Simulation summary

| formula | symmetry | system | theory | result |
|---|---|---|---|---|
| Nb3W3PtAl | R3 | - | vdW-DF | density of states within about 0.4 eV of the Fermi energy 1.030 states/eV per atom |
| ullmannite-type IrSbS | - | F replacing S (FS), substitution level 1/8 | r2SCAN | cell length a 6.076 Å; avg. dopant–NN distance (4 neighbors) 2.533 Å; change in average atomic volume 0.147 % |
| BaSr2S3 | Immm | Lu replacing Sr (LuSr), substitution level 1/10 | PBEsol | calculated max. energy gap near EF 2.076 eV; calculated energy gap between occupied and unoccupied states 0.000 eV |
| BeHfSi | P63/mmc | Sn substituting for Si, 1 in 24 | r2SCAN | ΔE_sub 2.0 eV |
| Nb7Mo | P4/mmm | neutral Mo-on-Nb antisite (site 1 of 4), 32-atom cell | r2SCAN | density of states within about 0.4 eV of the Fermi energy 1.204 states/eV per atom |
| Au5BiS4 | P-1 | As replacing S (AsS) (2-fold site), substitution level 1/12 | r2SCAN | cell length a 4.332 Å; b 7.763 Å; c-axis lattice parameter 7.695 Å; avg. dopant–NN distance (2 neighbors) 2.399 Å; change in average atomic volume 1.868 % |
| Ga2AsSb | Pmn2_1 | - | HSE06 | volume per atom 26 Å³ per atom |
| GaB7In4P8As4 | Fmm2 | - | r2SCAN | mean bond length at the B site for 4-fold coordination 2.090 Å |
| Ti4AuSbN2 | P-6m2 | neutral Sb vacancy (VSb), 32-atom simulation cell | HSE12 | density of states within about 0.4 eV of the Fermi energy 0.412 states/eV per atom |
| Re2SSe3 | P-1 | Sb substituting for Se (site 2 of 3), 1 in 18 | r²SCAN+D3(BJ) | ΔE_sub 1.9 eV |
| W2B3 | Imm2 | (100) surface, 9.1 Å film | N12 | density of states within about 0.2 eV of the Fermi energy 0.311 states/eV per atom |
| NiAg8In5 | Amm2 | Zn replacing In (ZnIn) (site 2 of 5), x_Zn = 20% | PBEsol | density of states within about 0.4 eV of the Fermi energy 0.329 states/eV per atom |